Simulation summary

Rb3KThSe4 (P1) by r2SCAN+SOC (remark: doubtful: it includes the strain energy of another functional's geometry) → mixing energy relative to K4ThSe4 and Rb4ThSe4 in the C2/m structure 2.032 meV/atom